Calculated properties

CTe2 (space group Pbcn), ε_biax = +2.4% in the (001) plane, all other strains zero by HSE06+D3 -> theoretical minimum direct energy gap 1.781 eV